Simulation summary

Task: estimate the HISS result for the (100) surface of Ru3RhAl4 in I4/mmm (d_slab = 10.5 Å) (remark: doubtful).
Answer: density of states N(E) averaged over approximately EF ± 0.2 eV 0.370 states/eV per atom

Q: What does rMS-RPBEl give for Br substituting for Se (Br_Se) (6-fold site) in Bi3Se4 in R-3m (1/16 substitution)?
A: The density of states N(E) averaged over approximately EF ± 0.4 eV is 0.406 states/eV per atom.

Q: What does PBEsol give for Sb substituting for Te (Sb_Te) (next to 1 Cd and 5 Pb) in Pb5CdSe3Te3 in P1 (1/6 substitution)?
A: The energy of substitution is 1.3 eV.

Q: What does EV93 give for a nanosheet of BaSbSe2F in P2_1/c (layer count 2)?
A: The direction-averaged hole mass mh (harmonic mean) is 1.438 m_0.

Q: What does HSE06 give for Zn substituting for Ga (Zn_Ga) (10-fold site) in CaAg6Ga4 in P-6m2 (Zn doping level: 12.5%)?
A: The density of states N(E) averaged over approximately EF ± 0.4 eV is 0.298 states/eV per atom.

Q: What does r2SCAN+D3(BJ) give for Ta10Nb2Ru3 in Cm?
A: The density of states N(E) averaged over approximately EF ± 0.4 eV is 0.612 states/eV per atom.

Q: What does HSE06 give for the (001) surface of MgSnGe2O6 in C2/c (d_slab = 5.4 Å)?
A: The calculated Eg (direct) is 4.633 eV.

Task: estimate the BEEF-vdW result for ordered Al0.25Ga0.75SI in Cm.
Answer: E_form -0.8 eV/atom

Q: What does PBEsol give for the (100) surface of SrPdSi3 in I4mm (d_slab = 4.3 Å)?
A: The E_surf is 1.1 J/m².

Task: estimate the HISS+SOC result for the (010) surface of SrCuInSe3 in P2_1/m (d_slab = 8.1 Å) (remark: doubtful: it includes the strain energy of another functional's geometry).
Answer: E_surf 0.4 J/m²

Task: estimate the PBEsol result for a thin (11-20)-oriented layer of VTlF2 (thickness: approx. 10 Å, indexing: ordered cell, substitution: Ga for outermost Tl).
Answer: work function 3.3 eV

Task: estimate the PBEsol result for the (11-20) surface of RaCd2As2 in P-3m1 (d_slab = 9.1 Å).
Answer: E_surf 0.6 J/m²

Task: estimate the HISS result for the (110) surface of TaIrZn2 in F-43m (d_slab = 13.1 Å).
Answer: calculated energy gap 0.0 eV

Q: What does revTPSS give for a neutral H interstitial defect (H_i) in BaSrMgPd in R3m (28 atoms per supercell, pure elements as reference) (remark: doubtful: it includes the strain energy of another functional's geometry)?
A: The ΔEf is -0.5 eV.

Task: estimate the HSEsol result for ordered Zr0.5Ti0.5Te3 in P-1.
Answer: calculated energy gap 0.0 eV

Task: estimate the TASK result for AgCd2BSe4 in I-4.
Answer: direction-averaged hole mass mh (harmonic mean) 0.335 m_0

Task: estimate the PBEsol result for a neutral vacancy on the C sublattice (V_C) (next to 2 Hf and 4 Ti) in ordered Hf0.2Ti0.8C in C2/m (cell size N_atoms = 30).
Answer: density of states N(E) averaged over approximately EF ± 0.4 eV 0.204 states/eV per atom

Task: estimate the MS-PBEl result for neutral Al on the Ga site (Al_Ga) (site 4 of 5) in ordered Ga0.625Al0.375P0.625As0.375 in P1 (32 atoms per supercell, pure elements as reference) (remark: doubtful: it includes the strain energy of another functional's geometry).
Answer: ΔEf -0.2 eV

Q: What does HSE06 give for the (110) surface of MgHfPtZn in F-43m (4.5 Å film)?
A: The density of states N(E) averaged over approximately EF ± 0.2 eV is 0.463 states/eV per atom.

Task: estimate the HISS result for the (110) surface of Ti5Ru4Al in P4/mmm (d_slab = 8.7 Å) (remark: doubtful: it includes the strain energy of another functional's geometry).
Answer: E_surf 2.7 J/m²

Q: What does WC give for the (110) surface of BeZnTe2 in I-42d (d_slab = 10.3 Å)?
A: The calculated energy gap is 2.0 eV.

Task: estimate the LDA result for SnBr2 in P6_3/m (remark: doubtful: it includes the strain energy of another functional's geometry).
Answer: E_form -1.0 eV/atom
Experimentally, SnBr2 (Pnma) has a formation enthalpy of -264.8 kJ/mol (298 K).

Task: estimate the HSE03 result for the (010) surface of Ag5Te2Se in C2/c (d_slab = 13.4 Å) (remark: doubtful: it includes the strain energy of another functional's geometry).
Answer: E_surf 0.2 J/m²

Q: What does r2SCAN+D3(BJ) give for a neutral vacancy on the S sublattice (V_S) (site 6 of 7) in ordered MoS1.75Te0.25 in Cm (cell size N_atoms = 24)?
A: The average outward movement of the atoms coordinating the defect site is -0.026 angstrom and the maximum host-atom displacement Δr_max is 0.067 angstrom.

Task: estimate the LDA result for a neutral vacancy on the Ga sublattice (V_Ga) (site 1 of 6) in InGa6P2As5 in Cm (28 atoms per supercell, pure elements as reference) (remark: doubtful: it includes the strain energy of another functional's geometry).
Answer: ΔEf 3.6 eV

Q: What does vdW-DF3-opt2 give for the (100) surface of MgPb2SSe2 in Imm2 (8.1 Å film)?
A: The VBM depth below vacuum is 5.0 eV.

Q: What does r2SCAN give for the (110) surface of Pt4AuCu in P4/mmm (d_slab = 9.8 Å)?
A: The density of states N(E) averaged over approximately EF ± 0.2 eV is 1.125 states/eV per atom.

Task: estimate the r2SCAN result for MgY2Sc in P4mm.
Answer: density of states N(E) averaged over approximately EF ± 0.4 eV 1.338 states/eV per atom

Task: estimate the HSE06 result for Pa substituting for U (Pa_U) in Ba3UAgS6 in R-3c (1/4 substitution) (remark: doubtful: the k-points may have missed a band edge, or a crossing of bands).
Answer: calculated largest eigenvalue gap in the neighborhood of the Fermi level 2.924 eV and calculated electronic gap between occupied and empty levels 2.924 eV

Q: What does LDA (VWN)+SOC give for Ag substituting for Pt (Ag_Pt) in LaPt4Au8 in I4/mmm (Ag doping level: 25%)?
A: The density of states N(E) averaged over approximately EF ± 0.4 eV is 0.368 states/eV per atom.

Task: estimate the r2SCAN+SOC result for the (100) surface of Cu5In in Cmmm (d_slab = 7.6 Å).
Answer: work function 4.4 eV

Task: estimate the r2SCAN result for NbRhAs2 in Pnma.
Answer: calculated energy gap 0.0 eV